DFT results

We ran r2SCAN+rVV10 on LaRhBi3 (Pbcm) and found that its formation energy is -0.63 eV per atom.